underdense amorphous InGaZnO4 of density 5.53 g/cm³, O atom (bonded to 1 In, 1 Ga and 1 Zn; 3.34 Å from the defect) at an O vacancy holding one H (charge -1; as H on metal; the missing O was bonded to 4 In; nearest metals In at 1.9 Å, In at 2.0 Å, In at 2.5 Å, In at 2.7 Å and Ga at 3.6 Å) by HSE06 on r2SCAN geometries (remark: such values missed their lab check; a learned potential made the glass; metals trap two of the electrons, and in HSE06 such forms are almost never as stable as charge +1; includes a lasting rearrangement of the glass) → ¹⁷O NMR quadrupolar coupling parameter C_Q 5.69 MHz
Ga2O3 in the amorphous state, O atom (bonded to 3 Ga; 3.80 Å from the defect) at interstitial H (charge -1; as a hydroxyl; nearest metals Ga at 2.4 Å, Ga at 2.5 Å, Ga at 2.5 Å, Ga at 2.6 Å and Ga at 2.9 Å) by LAK on r2SCAN geometries (remark: such values missed their lab check; a learned potential made the glass; metals trap two of the electrons, and in HSE06 such forms are almost never as stable as charge +1) → ¹⁷O NMR quadrupolar coupling parameter C_Q 5.02 MHz
In-Ga-Zn oxide (amorphous, 4:2:3 metal atomic ratio), O atom (bonded to 2 In and 1 Ga; 2.80 Å from the defect) at interstitial H (charge +1; as a hydroxyl; nearest metals Zn at 2.4 Å, Zn at 2.5 Å, Zn at 2.6 Å, In at 2.8 Å and In at 3.6 Å) by LAK on r2SCAN geometries (remark: such values missed their lab check; a learned potential made the glass; includes a lasting rearrangement of the glass) → ¹⁷O NMR quadrupolar coupling parameter C_Q 5.26 MHz